| Crystal | Symmetry | Case | Theory | Remark | Result |
|---|---|---|---|---|---|
| 2H-WS2 | P63/mmc | defect pair of hydrogen at an interstitial site and tungsten-site tantalum, 2H polytype, at the measured lattice, charge 0, C2v symmetry, local vibrational mode: the highest of 4 | r²SCAN | - | harmonic frequency 1628 1/cm; harmonic vibrational frequency of the deuterated defect (H → D) 1154 1/cm |
| reaction Ir(MeCp)(cod)* → Ir(cyclo[CCH2CH2CHCHCH2CH2CH])(MeCp)* + H* on Ir(211) precovered with 5.5 H per nm² | - | 1.82 nm² cell, cod: 1,5-cyclooctadiene | harmonic transition-state theory on rev-vdW-DF2 | this method missed its lab check on clean surfaces' barriers; an adsorbate's ring lies on the surface, and has nearly left its metal; the barrier may be far too high, as the path may not begin at the reactant's lowest pose; may be too fast, as any rise to the separated fragments isn't counted | base-10 logarithm of the forward reaction rate constant in s⁻¹ at 200 °C 7.4; base-10 logarithm of the forward reaction rate constant in s⁻¹ at 300 °C 8.2; base-10 logarithm of the forward reaction rate constant in s⁻¹ at 400 °C 8.9 |
| β-Si3N4(0001) surface terminated with 6.0 F and 6.0 NH per nm² | - | etch step (*N)2SiF2 + Cl(g) → (*N)SiClF2 + *N• (Cl• breaking the Si-N back bond, from the Si side; once the site has reacted with 1 HF; the site also has a dative bond to *NH2), 1.50 nm² supercell | r2SCAN+rVV10 | this method missed its lab check on barriers; any barrier to the etchant's arrival is left out; other bonds change too; semilocal DFT tends to lower or remove radicals' barriers; the saddle covers only a later part of the step; the saddle covers only part of the step; the saddle may be that of another motion | reverse activation barrier, E_a,rev 0.60 eV |
| hydrogen interstitial near the interface between orthorhombic Hf0.5Zr0.5O2(100) and amorphous Al2O3 | - | site in a-Al2O3 at 2.1 Å from interface no. 2, bound to 1 O in the +1 state and to 1 Al in the -1 state | r²SCAN | one site in one model; the same calculation in HSE06 missed its lab check | trap level E_t(+1/-1) referenced to E_V of orthorhombic Hf0.5Zr0.5O2 3.12 eV |